Relaxed structures from a DFT study of Hf at the coincidence interface of Mo(110) with N-terminated TiN(111)

They can include metastable forms and reference structures, such as a clean host or a free molecule. Learned potentials proposed many of the starting structures, and made any amorphous part.

A periodic cell (HfMo82N52Ti39), relaxed in r2SCAN with the first 40 atoms held:
174
Lattice="7.2762 2.5725 0 -1.819 12.8626 0 -0.2757 -3.5504 21.373" pbc="T T T"
Ti 0.015 -1.74 17.378
Ti 2.944 -1.738 17.407
Ti 1.447 0.794 17.412
Ti 4.363 0.821 17.388
Ti 2.827 3.326 17.446
Ti 5.783 3.336 17.439
Ti 4.052 11.103 17.44
Ti -0.108 3.313 17.484
Ti 4.223 5.902 17.507
Ti -0.28 8.522 17.497
Ti 1.272 5.947 17.57
Ti 2.655 8.497 17.606
Ti 5.615 8.504 17.551
N -0.018 -0.075 18.58
N 2.939 -0.001 18.638
N 1.364 2.379 18.619
N 4.292 2.438 18.578
N 1.493 -2.5 18.743
N 5.896 0.07 18.739
N 2.763 4.922 18.721
N 5.657 4.893 18.734
N -0.099 4.889 18.769
N 4.308 7.502 18.804
N 2.532 10.395 18.79
N 5.403 10.395 18.83
N 1.118 7.726 18.938
Mo 1.327 3.854 20.045
Mo 0.167 -1.526 20.117
Mo 2.932 -1.48 20.129
Mo 4.039 3.883 20.07
Mo 5.771 6.43 20.092
Mo 2.882 6.502 20.074
Mo -0.609 1.146 20.228
Mo 2.06 1.147 20.243
Mo 4.737 1.131 20.185
Mo -0.511 8.806 20.2
Mo 3.935 11.397 20.162
Mo 0.17 6.25 20.304
Mo 4.79 8.903 20.287
Mo 2.164 9.014 20.381
Mo 1.475 3.441 1.002
Mo 4.19 3.445 1.031
Mo 6.911 3.443 1.041
Mo 6.008 6.037 0.966
Mo 0.541 6.06 1
Mo 3.262 6.055 0.963
Mo 2.38 8.621 1.014
Mo 5.089 8.639 1.01
Mo 2.35 0.887 1.076
Mo -0.368 8.594 1.095
Mo -1.278 11.185 1.115
Mo 1.457 11.165 1.121
Mo 4.188 11.16 1.105
Mo 3.277 13.772 1.143
Mo -0.344 4.749 3.244
Mo 2.372 4.756 3.243
Mo 0.524 2.185 3.268
Mo 3.249 2.185 3.284
Mo 5.99 2.182 3.297
Mo 5.082 4.754 3.258
Mo 1.488 7.313 3.267
Mo 4.211 7.322 3.255
Mo 0.556 9.88 3.317
Mo 3.294 9.883 3.3
Mo 6.028 9.88 3.285
Mo -0.377 12.468 3.295
Mo 2.357 12.463 3.317
Mo 5.096 12.458 3.329
Mo 2.358 0.888 5.494
Mo 1.467 3.472 5.479
Mo 4.19 3.475 5.471
Mo 6.916 3.465 5.486
Mo 0.575 6.035 5.483
Mo 3.298 6.037 5.495
Mo 6.022 6.038 5.489
Mo -0.342 8.589 5.509
Mo 2.392 8.603 5.511
Mo 5.124 8.595 5.485
Mo -1.283 11.156 5.516
Mo 1.445 11.169 5.502
Mo 4.189 11.162 5.502
Mo 3.263 13.744 5.502
Mo 1.41 -0.425 7.71
Mo 0.591 2.208 7.729
Mo 3.269 2.171 7.7
Mo 5.959 2.161 7.693
Mo -0.273 4.79 7.704
Mo 2.451 4.791 7.708
Mo 5.168 4.789 7.724
Mo -1.214 7.307 7.736
Mo 1.521 7.321 7.734
Mo 4.273 7.332 7.726
Mo 3.282 9.84 7.703
Mo 2.311 12.419 7.725
Mo 5.067 12.442 7.716
Mo 0.53 9.854 7.762
Mo 2.649 8.403 10.036
Mo 5.573 8.402 10.038
Mo -0.176 8.465 10.033
Mo -1.56 11.123 10.005
Mo 1.235 11.067 10.019
Hf 4.157 11.063 10.039
Mo 1.562 0.749 10.057
Mo 4.512 0.81 10.057
Mo -0.172 3.316 10.061
Mo 2.811 3.308 10.056
Mo 5.822 3.311 10.071
Mo 1.219 5.866 10.055
Mo 4.148 5.87 10.062
N 3.015 -0.051 11.301
N 0.046 -0.026 11.302
N 1.35 2.535 11.316
N 4.328 2.558 11.311
N 5.664 5.094 11.336
N 4.133 7.601 11.349
N -0.221 10.19 11.325
N 2.678 10.174 11.349
N 4.155 12.805 11.314
N -0.212 5.052 11.355
N 2.716 5.07 11.35
N 1.232 7.586 11.363
N 5.609 10.169 11.359
Ti 1.503 -0.919 12.525
Ti 5.835 1.641 12.495
Ti 2.878 1.688 12.543
Ti -0.075 1.681 12.567
Ti 1.307 4.234 12.594
Ti 4.255 4.247 12.586
Ti -0.225 6.785 12.597
Ti 2.717 6.779 12.625
Ti 5.646 6.783 12.611
Ti -1.719 9.343 12.587
Ti 1.229 9.35 12.575
Ti 4.142 9.339 12.597
Ti 2.613 11.93 12.555
N 0.053 -1.786 13.739
N 1.446 0.786 13.726
N 4.391 0.79 13.722
N 5.77 3.362 13.74
N -0.128 3.366 13.79
N 2.817 3.363 13.766
N 1.268 5.93 13.819
N 4.204 5.935 13.811
N -0.243 8.479 13.801
N 2.679 8.486 13.815
N 5.612 8.496 13.818
N 1.166 11.059 13.758
N 4.1 11.055 13.784
Ti -0.001 -0.076 14.979
Ti 2.943 -0.086 14.984
Ti 5.875 -0.087 15.004
Ti 1.371 2.482 14.987
Ti 4.331 2.495 14.981
Ti 2.764 5.045 15.039
Ti 5.703 5.062 15.014
Ti -0.287 10.197 15.023
Ti -0.175 5.049 15.068
Ti 1.231 7.625 15.101
Ti 4.16 7.629 15.092
Ti 2.65 10.194 15.052
Ti 5.582 10.199 15.081
N 1.48 -0.924 16.184
N 4.415 -0.925 16.215
N -0.07 1.632 16.211
N 2.877 1.64 16.183
N 5.818 1.647 16.177
N 4.268 4.202 16.243
N -1.743 9.357 16.25
N 1.316 4.206 16.286
N -0.213 6.769 16.341
N 2.719 6.771 16.343
N 5.658 6.774 16.311
N 1.201 9.347 16.302
N 4.12 9.34 16.34

A periodic cell (HfMo82N52Ti39), relaxed in r2SCAN with the first 40 atoms held:
174
Lattice="7.2762 2.5725 0 -1.819 12.8626 0 -0.2757 -3.5504 21.373" pbc="T T T"
Ti 0.015 -1.74 17.378
Ti 2.944 -1.738 17.407
Ti 1.447 0.794 17.412
Ti 4.363 0.821 17.388
Ti 2.827 3.326 17.446
Ti 5.783 3.336 17.439
Ti 4.052 11.103 17.44
Ti -0.108 3.313 17.484
Ti 4.223 5.902 17.507
Ti -0.28 8.522 17.497
Ti 1.272 5.947 17.57
Ti 2.655 8.497 17.606
Ti 5.615 8.504 17.551
N -0.018 -0.075 18.58
N 2.939 -0.001 18.638
N 1.364 2.379 18.619
N 4.292 2.438 18.578
N 1.493 -2.5 18.743
N 5.896 0.07 18.739
N 2.763 4.922 18.721
N 5.657 4.893 18.734
N -0.099 4.889 18.769
N 4.308 7.502 18.804
N 2.532 10.395 18.79
N 5.403 10.395 18.83
N 1.118 7.726 18.938
Mo 1.327 3.854 20.045
Mo 0.167 -1.526 20.117
Mo 2.932 -1.48 20.129
Mo 4.039 3.883 20.07
Mo 5.771 6.43 20.092
Mo 2.882 6.502 20.074
Mo -0.609 1.146 20.228
Mo 2.06 1.147 20.243
Mo 4.737 1.131 20.185
Mo -0.511 8.806 20.2
Mo 3.935 11.397 20.162
Mo 0.17 6.25 20.304
Mo 4.79 8.903 20.287
Mo 2.164 9.014 20.381
Mo 1.473 3.443 1.004
Mo 4.186 3.445 1.03
Mo 6.91 3.442 1.043
Mo 6.005 6.035 0.963
Mo 0.536 6.06 0.999
Mo 3.259 6.058 0.964
Mo 2.376 8.621 1.013
Mo 5.086 8.641 1.01
Mo 2.345 0.89 1.073
Mo -0.372 8.594 1.097
Mo -1.281 11.187 1.114
Mo 1.454 11.166 1.123
Mo 4.185 11.161 1.103
Mo 3.273 13.772 1.144
Mo -0.352 4.753 3.247
Mo 2.366 4.754 3.241
Mo 4.206 7.32 3.248
Mo 0.52 2.185 3.268
Mo 3.242 2.184 3.285
Mo 5.981 2.185 3.292
Mo 5.078 4.754 3.256
Mo 1.484 7.316 3.269
Mo 0.551 9.882 3.316
Mo 3.287 9.883 3.304
Mo 6.022 9.883 3.287
Mo -0.382 12.463 3.303
Mo 2.35 12.467 3.312
Mo 5.089 12.458 3.327
Mo 2.352 0.886 5.501
Mo 1.459 3.472 5.477
Mo 4.183 3.474 5.47
Mo 6.906 3.466 5.486
Mo 0.569 6.027 5.48
Mo 3.296 6.038 5.485
Mo 6.015 6.04 5.49
Mo -0.359 8.595 5.501
Mo 2.384 8.592 5.495
Mo 5.115 8.608 5.502
Mo -1.296 11.166 5.503
Mo 1.436 11.156 5.523
Mo 4.171 11.171 5.508
Mo 3.254 13.738 5.498
Mo 1.379 -0.427 7.721
Mo 0.574 2.201 7.726
Mo 3.259 2.174 7.696
Mo 5.948 2.152 7.692
Mo -0.284 4.778 7.709
Mo 2.442 4.796 7.706
Mo 5.152 4.784 7.725
Mo -1.245 7.291 7.697
Mo 1.524 7.326 7.713
Mo 4.251 7.339 7.72
Mo 0.541 9.877 7.72
Mo 2.304 12.433 7.737
Mo 5.045 12.42 7.745
Mo 3.287 9.864 7.758
Mo 4.559 0.779 10.035
Mo 5.552 8.396 10.037
Mo 2.704 8.456 10.043
Mo -1.643 11.101 10.028
Mo 1.334 11.109 10.011
Mo 4.125 11.053 10.02
Mo 1.567 0.763 10.07
Mo -0.167 3.308 10.062
Mo 2.815 3.305 10.057
Mo 5.835 3.303 10.06
Mo 1.23 5.828 10.055
Mo 4.171 5.874 10.066
Hf -0.236 8.477 10.05
N 0.056 -0.025 11.302
N 3.033 -0.042 11.297
N 1.353 2.539 11.32
N 4.34 2.542 11.297
N -0.222 5.046 11.348
N 2.733 5.065 11.349
N 5.673 5.086 11.339
N -0.205 10.222 11.332
N 2.687 10.177 11.337
N 4.144 12.79 11.306
N 1.234 7.595 11.371
N 4.141 7.6 11.366
N 5.58 10.168 11.364
Ti 1.512 -0.937 12.503
Ti 2.887 1.678 12.541
Ti 5.84 1.669 12.527
Ti 2.625 11.926 12.542
Ti -0.067 1.684 12.568
Ti 1.309 4.228 12.594
Ti 4.254 4.246 12.58
Ti -0.21 6.77 12.611
Ti 2.698 6.794 12.595
Ti 5.647 6.785 12.616
Ti -1.729 9.349 12.587
Ti 1.213 9.338 12.607
Ti 4.154 9.35 12.593
N 0.06 -1.787 13.736
N 1.45 0.789 13.727
N 4.394 0.786 13.723
N 5.772 3.361 13.74
N -0.126 3.365 13.793
N 2.82 3.362 13.763
N 1.27 5.93 13.816
N 4.206 5.933 13.809
N -0.244 8.482 13.805
N 2.682 8.481 13.818
N 5.607 8.496 13.82
N 1.171 11.068 13.759
N 4.099 11.052 13.782
Ti 0.003 -0.076 14.976
Ti 2.945 -0.083 14.986
Ti 5.874 -0.09 15.001
Ti 1.376 2.488 14.992
Ti 4.329 2.496 14.983
Ti 2.763 5.049 15.034
Ti 5.713 5.046 15.014
Ti -0.286 10.203 15.027
Ti -0.178 5.049 15.069
Ti 1.233 7.625 15.108
Ti 4.159 7.628 15.094
Ti 2.651 10.195 15.05
Ti 5.586 10.201 15.077
N 1.482 -0.923 16.186
N 4.416 -0.924 16.215
N -0.065 1.631 16.213
N 2.878 1.641 16.184
N 5.819 1.646 16.176
N 4.267 4.203 16.242
N -1.743 9.358 16.25
N 1.317 4.209 16.287
N -0.214 6.768 16.343
N 2.719 6.771 16.344
N 5.658 6.769 16.308
N 1.202 9.349 16.302
N 4.122 9.341 16.337

A periodic cell (HfMo82N52Ti39), relaxed in r2SCAN with the first 40 atoms held:
174
Lattice="7.2762 2.5725 0 -1.819 12.8626 0 -0.2757 -3.5504 21.373" pbc="T T T"
Ti 0.015 -1.74 17.378
Ti 2.944 -1.738 17.407
Ti 1.447 0.794 17.412
Ti 4.363 0.821 17.388
Ti 2.827 3.326 17.446
Ti 5.783 3.336 17.439
Ti 4.052 11.103 17.44
Ti -0.108 3.313 17.484
Ti 4.223 5.902 17.507
Ti -0.28 8.522 17.497
Ti 1.272 5.947 17.57
Ti 2.655 8.497 17.606
Ti 5.615 8.504 17.551
N -0.018 -0.075 18.58
N 2.939 -0.001 18.638
N 1.364 2.379 18.619
N 4.292 2.438 18.578
N 1.493 -2.5 18.743
N 5.896 0.07 18.739
N 2.763 4.922 18.721
N 5.657 4.893 18.734
N -0.099 4.889 18.769
N 4.308 7.502 18.804
N 2.532 10.395 18.79
N 5.403 10.395 18.83
N 1.118 7.726 18.938
Mo 1.327 3.854 20.045
Mo 0.167 -1.526 20.117
Mo 2.932 -1.48 20.129
Mo 4.039 3.883 20.07
Mo 5.771 6.43 20.092
Mo 2.882 6.502 20.074
Mo -0.609 1.146 20.228
Mo 2.06 1.147 20.243
Mo 4.737 1.131 20.185
Mo -0.511 8.806 20.2
Mo 3.935 11.397 20.162
Mo 0.17 6.25 20.304
Mo 4.79 8.903 20.287
Mo 2.164 9.014 20.381
Mo 1.467 3.442 1.004
Mo 4.182 3.447 1.039
Mo 6.906 3.444 1.045
Mo 5.999 6.038 0.965
Mo 0.532 6.058 1.004
Mo 3.254 6.061 0.96
Mo 2.372 8.621 1.016
Mo 5.081 8.643 1.007
Mo 2.344 0.889 1.075
Mo -0.376 8.594 1.097
Mo -1.286 11.188 1.117
Mo 1.449 11.165 1.121
Mo 4.179 11.162 1.106
Mo 3.269 13.772 1.14
Mo -0.37 4.755 3.24
Mo 0.51 2.185 3.262
Mo 3.241 2.179 3.281
Mo 5.979 2.185 3.301
Mo 2.348 4.753 3.253
Mo 5.059 4.761 3.254
Mo 1.47 7.316 3.273
Mo 4.193 7.32 3.253
Mo 0.542 9.881 3.314
Mo 3.278 9.883 3.298
Mo 6.01 9.882 3.289
Mo -0.385 12.46 3.297
Mo 2.344 12.464 3.318
Mo 5.082 12.456 3.326
Mo 2.343 0.885 5.506
Mo 6.879 3.449 5.458
Mo 1.46 3.495 5.452
Mo 4.173 3.477 5.47
Mo 0.54 6.041 5.493
Mo 6.002 6.047 5.492
Mo 3.269 6.05 5.49
Mo -0.375 8.595 5.515
Mo 2.358 8.602 5.505
Mo 5.083 8.609 5.49
Mo -1.295 11.155 5.504
Mo 1.439 11.155 5.505
Mo 4.165 11.164 5.517
Mo 3.254 13.725 5.5
Mo 1.411 -0.495 7.714
Mo 5.947 2.139 7.691
Mo 3.335 2.167 7.706
Mo -0.339 4.843 7.719
Mo 2.414 4.804 7.713
Mo 5.046 4.793 7.735
Mo 1.496 7.343 7.745
Mo 4.226 7.362 7.726
Hf 0.566 2.186 7.758
Mo -1.252 7.316 7.757
Mo 0.503 9.857 7.77
Mo 3.267 9.87 7.764
Mo 2.288 12.413 7.752
Mo 5.023 12.416 7.765
Mo 2.681 8.446 10.048
Mo -0.21 8.453 10.047
Mo 1.301 11.047 10.03
Mo 4.184 11.033 10.032
Mo -1.599 11.064 10.024
Mo 1.597 0.749 10.082
Mo 4.56 0.775 10.059
Mo 2.814 3.3 10.058
Mo 5.831 3.289 10.064
Mo -0.157 3.377 10.143
Mo 1.237 5.878 10.069
Mo 4.177 5.879 10.077
Mo 5.57 8.446 10.059
N 3.046 -0.071 11.3
N 0.063 -0.039 11.288
N 1.366 2.529 11.342
N 4.337 2.543 11.305
N 5.673 5.077 11.339
N -0.198 10.196 11.315
N 2.708 10.177 11.332
N 5.608 10.176 11.346
N 4.168 12.777 11.298
N -0.211 5.099 11.37
N 2.734 5.074 11.351
N 1.232 7.607 11.356
N 4.139 7.619 11.36
Ti 1.516 -0.922 12.52
Ti 2.898 1.678 12.541
Ti 5.852 1.654 12.515
Ti 2.642 11.921 12.536
Ti -0.066 1.674 12.558
Ti 1.322 4.232 12.603
Ti 4.259 4.245 12.582
Ti -0.199 6.772 12.63
Ti 2.723 6.785 12.617
Ti 5.653 6.782 12.608
Ti -1.7 9.341 12.568
Ti 1.226 9.342 12.594
Ti 4.152 9.342 12.609
N 0.065 -1.794 13.735
N 1.454 0.783 13.724
N 4.399 0.784 13.721
N 5.778 3.356 13.738
N -0.121 3.363 13.788
N 2.825 3.36 13.766
N 1.274 5.932 13.821
N 4.21 5.936 13.809
N -0.234 8.485 13.801
N 2.69 8.488 13.818
N 5.616 8.494 13.823
N 1.18 11.064 13.754
N 4.112 11.057 13.778
Ti 0.005 -0.08 14.978
Ti 2.95 -0.088 14.986
Ti 5.876 -0.09 14.998
Ti 1.379 2.479 14.989
Ti 4.337 2.494 14.986
Ti 2.764 5.053 15.039
Ti 5.711 5.053 15.01
Ti -0.283 10.198 15.024
Ti -0.174 5.051 15.073
Ti 1.238 7.629 15.102
Ti 4.165 7.632 15.096
Ti 2.655 10.195 15.055
Ti 5.59 10.205 15.078
N 1.484 -0.924 16.186
N 4.42 -0.925 16.215
N -0.066 1.631 16.211
N 2.881 1.639 16.183
N 5.822 1.645 16.177
N 4.268 4.203 16.241
N 1.318 4.205 16.285
N -0.21 6.771 16.342
N 2.721 6.772 16.344
N 5.66 6.77 16.309
N 1.203 9.349 16.303
N 4.125 9.342 16.338
N -1.741 9.359 16.25

A slab (HfMo83N52Ti39), relaxed in r2SCAN with the first 40 atoms held:
175
Lattice="7.2762 2.5725 0 -1.819 12.8626 0 0 0 32.88" pbc="T T F"
Ti 1.447 0.794 12.41
Ti 2.827 3.326 12.444
Ti 5.783 3.336 12.438
Ti 1.125 11.125 12.406
Ti 4.052 11.103 12.439
Ti 2.544 13.684 12.387
Ti 5.472 13.695 12.376
Ti -0.108 3.313 12.483
Ti 4.223 5.902 12.506
Ti -0.28 8.522 12.495
Ti 5.615 8.504 12.55
Ti 1.272 5.947 12.568
Ti 2.655 8.497 12.605
N 1.364 2.379 13.618
N 4.292 2.438 13.577
N 1.12 12.862 13.637
N 5.439 15.36 13.578
N 2.763 4.922 13.72
N 5.657 4.893 13.733
N -0.326 10.363 13.742
N 4.077 12.933 13.737
N -0.099 4.889 13.768
N 4.308 7.502 13.803
N 2.532 10.395 13.789
N 5.403 10.395 13.829
N 1.118 7.726 13.937
Mo 1.327 3.854 15.044
Mo 4.039 3.883 15.068
Mo 5.771 6.43 15.09
Mo 2.882 6.502 15.072
Mo 1.113 11.383 15.127
Mo 5.624 13.909 15.115
Mo 2.06 1.147 15.241
Mo 6.667 3.719 15.226
Mo -0.511 8.806 15.199
Mo 3.935 11.397 15.161
Mo 2.918 13.994 15.183
Mo 0.17 6.25 15.302
Mo 4.79 8.903 15.285
Mo 2.164 9.014 15.379
Hf 5.625 8.505 5.364
N 1.363 2.539 6.505
N 4.311 2.51 6.495
N -0.26 5.14 6.476
N 2.755 5.108 6.538
N 4.258 7.691 6.488
N 5.594 10.094 6.486
N -0.305 10.172 6.517
N 1.098 12.774 6.493
N 4.053 12.754 6.505
N 5.432 15.361 6.489
N 5.704 5.128 6.583
N 1.232 7.61 6.628
N 2.678 10.17 6.598
Ti -0.087 1.607 7.319
Ti 2.841 1.619 7.292
Ti 1.326 4.189 7.347
Ti 4.236 4.18 7.335
Ti -0.383 11.913 7.298
Ti 2.551 11.933 7.331
Ti 5.496 11.939 7.345
Ti 3.959 14.485 7.296
Ti 2.718 6.768 7.405
Ti 1.156 9.366 7.387
Ti 5.666 6.67 7.617
Ti 4.024 9.406 7.629
Ti -0.128 6.829 7.672
N 1.423 0.795 8.77
N -0.11 3.388 8.835
N 2.813 3.386 8.794
N 5.763 3.365 8.793
N 1.156 11.05 8.822
N 4.112 11.051 8.84
N 2.55 13.636 8.77
N 5.495 13.618 8.776
N 1.293 5.935 8.86
N 4.211 5.953 8.862
N -0.246 8.488 8.859
N 2.71 8.485 8.894
N 5.636 8.5 8.946
Ti 1.359 2.479 9.964
Ti 4.312 2.482 9.96
Ti 5.71 5.026 10.032
Ti 2.77 5.078 10.027
Ti -0.305 10.194 10.002
Ti 1.097 12.777 9.966
Ti 4.027 12.762 9.977
Ti 5.435 15.335 9.955
Ti -0.161 5.079 10.129
Ti 1.282 7.654 10.141
Ti 2.628 10.214 10.072
Ti 5.597 10.195 10.13
Ti 4.198 7.656 10.152
N -0.062 1.622 11.201
N 2.869 1.638 11.168
N 4.266 4.195 11.232
N -0.348 11.933 11.174
N 2.583 11.945 11.214
N 3.988 14.503 11.164
N 1.336 4.199 11.278
N 5.678 6.764 11.316
N 1.189 9.367 11.314
N 5.525 11.944 11.251
N -0.198 6.787 11.355
N 2.736 6.772 11.352
N 4.113 9.359 11.352
Mo 2.98 2.504 17.337
Mo 5.727 2.487 17.34
Mo 0.257 2.51 17.374
Mo 2.098 5.073 17.388
Mo 4.806 5.09 17.384
Mo -0.624 12.754 17.374
Mo 2.094 12.761 17.407
Mo 4.815 12.76 17.418
Mo -0.647 5.047 17.469
Mo 1.175 7.621 17.496
Mo 3.906 7.617 17.484
Mo 0.254 10.206 17.454
Mo 3 10.227 17.521
Mo 5.718 10.214 17.494
Mo 2.081 1.204 19.627
Mo 1.199 3.768 19.638
Mo 3.921 3.772 19.626
Mo 6.64 3.775 19.619
Mo 2.976 14.067 19.647
Mo 0.273 6.335 19.683
Mo 3.006 6.338 19.664
Mo 5.738 6.334 19.655
Mo -0.661 8.913 19.679
Mo 2.077 8.918 19.696
Mo 4.815 8.908 19.698
Mo -1.581 11.499 19.653
Mo 1.144 11.497 19.663
Mo 3.88 11.5 19.68
Mo 0.258 2.48 21.862
Mo 2.981 2.485 21.877
Mo 5.707 2.478 21.883
Mo 2.09 5.043 21.888
Mo -0.64 5.051 21.891
Mo 4.811 5.051 21.867
Mo 1.178 7.625 21.896
Mo 3.907 7.624 21.898
Mo 0.264 10.215 21.885
Mo 2.992 10.204 21.889
Mo 5.721 10.213 21.903
Mo -0.655 12.784 21.866
Mo 2.083 12.8 21.883
Mo 4.813 12.787 21.888
Mo 2.102 1.184 24.102
Mo 1.189 3.773 24.111
Mo 3.935 3.758 24.128
Mo 6.637 3.786 24.052
Mo 0.265 6.341 24.14
Mo 2.999 6.341 24.14
Mo -0.665 8.912 24.117
Mo 4.804 8.911 24.145
Mo -1.58 11.521 24.124
Mo 1.156 11.481 24.062
Mo 3.863 11.506 24.134
Mo 2.99 14.065 24.148
Mo 5.741 6.341 24.15
Mo 2.062 8.916 24.156
Mo 0.352 2.426 26.23
Mo 3.061 2.564 26.187
Mo 4.873 5.047 26.212
Mo 2.108 5.057 26.235
Mo 0.163 10.246 26.239
Mo 2.924 10.212 26.216
Mo 5.69 10.195 26.238
Mo 4.737 12.674 26.204
Mo -0.636 5.044 26.261
Mo 1.166 7.636 26.259
Mo 3.904 7.626 26.259
Mo 0.585 12.747 26.402
Mo 5.351 15.369 26.408

A slab (HfMo82N52Ti39), relaxed in r2SCAN with the first 40 atoms held:
174
Lattice="7.2762 2.5725 0 -1.819 12.8626 0 0 0 32.88" pbc="T T F"
Ti 1.447 0.794 12.41
Ti 2.827 3.326 12.444
Ti 5.783 3.336 12.438
Ti 1.125 11.125 12.406
Ti 4.052 11.103 12.439
Ti 2.544 13.684 12.387
Ti 5.472 13.695 12.376
Ti -0.108 3.313 12.483
Ti 4.223 5.902 12.506
Ti -0.28 8.522 12.495
Ti 5.615 8.504 12.55
Ti 1.272 5.947 12.568
Ti 2.655 8.497 12.605
N 1.364 2.379 13.618
N 4.292 2.438 13.577
N 1.12 12.862 13.637
N 5.439 15.36 13.578
N 2.763 4.922 13.72
N 5.657 4.893 13.733
N -0.326 10.363 13.742
N 4.077 12.933 13.737
N -0.099 4.889 13.768
N 4.308 7.502 13.803
N 2.532 10.395 13.789
N 5.403 10.395 13.829
N 1.118 7.726 13.937
Mo 1.327 3.854 15.044
Mo 4.039 3.883 15.068
Mo 5.771 6.43 15.09
Mo 2.882 6.502 15.072
Mo 1.113 11.383 15.127
Mo 5.624 13.909 15.115
Mo 2.06 1.147 15.241
Mo 6.667 3.719 15.226
Mo -0.511 8.806 15.199
Mo 3.935 11.397 15.161
Mo 2.918 13.994 15.183
Mo 0.17 6.25 15.302
Mo 4.79 8.903 15.285
Mo 2.164 9.014 15.379
N 1.363 2.516 6.519
N 4.303 2.508 6.507
N 5.699 5.094 6.538
N -0.302 10.194 6.533
N 1.09 12.778 6.503
N 4.033 12.771 6.515
N 5.425 15.36 6.5
N -0.176 5.085 6.577
N 2.761 5.092 6.558
N 1.231 7.635 6.587
N 4.165 7.645 6.587
N 2.636 10.193 6.555
N 5.572 10.198 6.574
Ti -0.104 1.63 7.283
Ti 2.834 1.625 7.274
Ti 1.299 4.21 7.331
Ti 4.235 4.208 7.304
Ti -0.384 11.911 7.28
Ti 2.557 11.912 7.297
Ti 5.499 11.915 7.321
Ti 3.953 14.485 7.273
Ti -0.234 6.782 7.385
Ti 2.702 6.784 7.378
Ti 5.639 6.787 7.359
Ti 1.163 9.346 7.35
Ti 4.104 9.349 7.372
N 1.432 0.797 8.807
N 2.819 3.378 8.849
N 5.766 3.375 8.823
N 1.159 11.055 8.845
N 2.554 13.647 8.806
N 5.497 13.635 8.82
N -0.118 3.372 8.877
N 1.287 5.933 8.917
N 4.218 5.938 8.901
N -0.246 8.485 8.899
N 2.691 8.492 8.92
N 5.625 8.498 8.921
N 4.093 11.053 8.874
Ti 1.372 2.464 9.946
Ti 5.439 15.339 9.95
Ti 4.322 2.475 9.951
Ti 5.705 5.048 9.968
Ti 2.76 5.055 10.002
Ti -0.303 10.201 9.985
Ti 2.642 10.196 10.017
Ti 5.591 10.205 10.05
Ti 1.105 12.768 9.954
Ti 4.033 12.773 9.964
Ti -0.167 5.066 10.06
Ti 1.248 7.635 10.095
Ti 4.176 7.643 10.088
N -0.066 1.634 11.197
N 2.874 1.64 11.173
N 4.272 4.204 11.226
N -0.345 11.934 11.176
N 2.589 11.936 11.207
N 5.526 11.935 11.243
N 3.993 14.505 11.169
N 1.329 4.203 11.272
N -0.212 6.778 11.333
N 2.728 6.773 11.337
N 5.67 6.769 11.3
N 1.194 9.359 11.295
N 4.12 9.353 11.33
Mo 2.982 2.507 17.339
Mo 5.729 2.489 17.337
Mo 0.26 2.513 17.373
Mo 2.1 5.074 17.386
Mo 4.807 5.095 17.384
Mo -0.623 12.755 17.375
Mo 2.095 12.762 17.405
Mo 4.816 12.762 17.417
Mo -0.646 5.051 17.469
Mo 1.175 7.625 17.495
Mo 3.908 7.62 17.484
Mo 0.254 10.207 17.451
Mo 2.999 10.23 17.519
Mo 5.718 10.216 17.49
Mo 2.086 1.208 19.622
Mo 1.201 3.774 19.638
Mo 3.923 3.776 19.621
Mo 6.643 3.779 19.616
Mo -1.577 11.505 19.647
Mo 2.979 14.067 19.648
Mo 0.273 6.336 19.678
Mo 3.006 6.347 19.668
Mo 5.737 6.337 19.65
Mo -0.657 8.918 19.685
Mo 2.078 8.922 19.7
Mo 4.815 8.914 19.699
Mo 1.147 11.499 19.666
Mo 3.884 11.501 19.681
Mo 0.262 2.487 21.847
Mo 2.985 2.49 21.874
Mo 5.708 2.48 21.876
Mo 2.095 5.05 21.882
Mo -0.636 5.067 21.896
Mo 4.814 5.059 21.862
Mo 1.185 7.637 21.905
Mo 3.912 7.631 21.901
Mo 0.263 10.224 21.889
Mo 2.994 10.21 21.888
Mo 5.729 10.212 21.9
Mo -0.652 12.788 21.866
Mo 2.083 12.804 21.878
Mo 4.811 12.789 21.892
Mo 6.641 3.801 24.042
Mo 2.111 1.206 24.084
Mo 1.19 3.777 24.099
Mo 3.941 3.765 24.124
Mo 0.271 6.335 24.133
Mo 2.999 6.342 24.132
Mo 5.752 6.345 24.134
Mo -0.664 8.908 24.109
Mo 2.052 8.918 24.148
Mo -1.569 11.544 24.111
Mo 1.168 11.483 24.088
Mo 3.877 11.516 24.099
Mo 2.995 14.08 24.144
Mo 4.783 8.93 24.177
Mo 0.334 2.436 26.223
Mo 3.046 2.569 26.186
Mo 2.096 5.033 26.234
Mo 4.863 5.06 26.209
Mo 5.752 10.194 26.238
Mo 4.743 12.704 26.183
Mo -0.601 5.042 26.264
Mo 3.934 7.56 26.26
Mo 1.202 7.664 26.262
Mo 0.045 10.263 26.267
Mo 7.065 2.531 26.406
Mo 0.467 12.748 26.407
Hf 2.863 10.286 26.502
